Simulation summary

With HSE06, we obtain for SrGeV2O8 in P-3 a calculated bandgap energy of 4.75 eV. With HSE06, we obtain for Zr3MgN in Pm-3m, cubic a calculated bandgap energy of 0.00 eV.